First-principles data

Ir4ZnGa2Ge3 [P2_12_12, No. 18] was studied in HSE06 hybrid DFT, where its theoretical band gap equals 0.00 eV.